Computed values

DFT-LDA run on AlWNb4 (C2/m, no. 12) finished: density of states N(E) averaged over approximately EF ± 0.4 eV = 0.971 states/eV per atom
AM05 run on Pt4Ca3Si2 (C2/m, no. 12), neutral platinum vacancy (V_Pt) (3-fold site), 27-atom cell finished: density of states N(E) averaged over approximately EF ± 0.4 eV = 0.479 states/eV per atom
DFT (r2SCAN) run on Si5C2Sn3 (Cm), neutral Si vacancy (next to 3 C), 30-atom cell finished: density of states N(E) averaged over approximately EF ± 0.4 eV = 0.226 states/eV per atom
DFT (r2SCAN) run on LuBiO2 (R-3m), (11-20) surface, 3.4 Å film finished: CBM depth below vacuum = 3.70 eV
DFT (PBEsol) run on AlPd6Fe (P4/mmm, no. 123), neutral aluminum antisite on the iron site (Al_Fe), 32-atom cell finished: density of states N(E) averaged over approximately EF ± 0.4 eV = 0.782 states/eV per atom, spin polarisation near the Fermi level = -6.59 %, net μ_spin per cell = 12.66 Bohr magnetons, largest local spin magnetic moment μ_spin = 3.307 Bohr magnetons
OFR2 run on AuPd3Ca2Si4 (P-4m2, no. 115), gold-site copper (Cu_Au), 1 in 4 finished: density of states N(E) averaged over approximately EF ± 0.4 eV = 0.468 states/eV per atom
hybrid DFT (HSE06) run on CuZr2Si4 (Cmcm, no. 63), zirconium-site hafnium (Hf_Zr) (10-fold site), 12.5% Hf finished: density of states N(E) averaged over approximately EF ± 0.4 eV = 0.208 states/eV per atom
rVV10 run on SbSe2 (C2/m, no. 12), two-dimensional (2D) nanosheet, 4 layers finished: CBM depth below vacuum = 4.34 eV